Calculated properties

The reaction C2H5* → C2H4 + H* at a full inhibitor layer of iodoethane (bound by EtI → C2H5* + I*; 1.7 per nm²) on bare TiN(100) (1.78 nm² cell) was studied in r2SCAN+rVV10, where its C-H distance at the transition state (a bond that the reaction breaks) equals 1.87 Å, its C-Ti distance at the transition state (a bond that the reaction breaks) equals 2.47 Å, its lower bound on the transition state's imaginary frequency equals 485 cm-1 and its zero-point correction to the activation barrier equals -0.14 eV.
Within r2SCAN+rVV10, the reaction Ir(MeCp)(chd) → C12H14Ir* + H* (by C-H scission; Ir(MeCp)(chd) = (1,3-cyclohexadiene)(methylcyclopentadienyl)iridium) on bare Ru(0001) (1.01 nm² cell) (remark: crowded by its periodic images) is found to have a C-H distance at the transition state (a bond that the reaction breaks) of 1.55 Å and a lower bound on the transition state's imaginary frequency of 821 cm-1.
The reaction Ru(tmm)(CO)3 → C7H5O3Ru* + H* (by C-H scission; Ru(tmm)(CO)3 = tricarbonyl(trimethylenemethane)ruthenium) on TiC(100) (clean surface) (1.21 nm² cell) was studied in r2SCAN+rVV10, where its C-H distance at the transition state (a bond that the reaction breaks) equals 1.78 Å and its lower bound on the transition state's imaginary frequency equals 155 cm-1.